Simulation summary

Task: estimate the r²SCAN+rVV10 result for C$_{21}$H$_{15}$FO$_{2}$ (space group P2$_{1}$).
Answer: volume 9.5 Å³/atom

Task: estimate the DFT (r2SCAN) result for Ca2RhGa3 (space group R-3m).
Answer: volume 18.9 Å³/atom